Calculated properties

Q: What does vdW-DF-C09 give for CdCl2-type NiCl2 (-2% biaxial strain in the (0001) plane) (remark: doubtful)?
A: The electron band mass is 1.42 m₀.